{"compound": "Cu7Fe", "space_group": "I4/mmm, No. 139", "method": "PET-OMat-S (machine-learned potential)", "shear modulus (Hill average) [GPa]": 47.57, "Young's modulus (Hill average) [GPa]": 128.3, "elastic constant C11 [GPa]": 176.7, "elastic constant C12 [GPa]": 119.0, "elastic constant C13 [GPa]": 128.1, "elastic constant C33 [GPa]": 168.1}
{"compound": "LiMnPd2", "space_group": "Fm-3m, No. 225", "method": "r2SCAN meta-GGA", "volume [Å³ per atom]": 14}
{"compound": "Fe2MnNi4Pt", "space_group": "P4/mmm, No. 123", "method": "HISS", "density of states within about 0.2 eV of the Fermi level [states/eV per atom]": 0.317, "spin polarisation near the Fermi level [%]": -50.42, "largest spin moment on one atom [μB]": 3.900}
{"compound": "AgCo6Cu", "space_group": "Pmm2, No. 25", "system": "under 7.5 GPa pressure", "method": "HSE06 hybrid DFT", "remark": "doubtful: the cells may be in different spin or electronic states, so their differences needn't come from the stated change", "density of states within about 0.2 eV of the Fermi level [states/eV per atom]": 0.282, "spin polarisation near the Fermi level [%]": -23.36, "largest spin moment on one atom [μB]": 2.147}
{"compound": "AgCu2PS4", "space_group": "I-42m", "method": "DFT (PBEsol)", "remark": "doubtful", "hole mass (harmonic mean over directions) [m_e]": 0.634}
{"compound": "CuIn3Nd", "space_group": "I4mm, No. 107", "method": "r2SCAN meta-GGA", "remark": "doubtful: it includes the strain energy of another functional's geometry", "formation energy [eV per atom]": -0.4}
{"compound": "CsCl-type CsBr", "space_group": "Pm-3m", "measured": "band gap = 7.3 eV (CsCl type, mostly low-temperature values)", "method": "DD-r²SCANH", "calculated band gap [eV]": 7.1}
{"compound": "Fe6InSi", "space_group": "P-6m2, No. 187", "method": "r²SCAN-L", "calculated band gap [eV]": 0.0}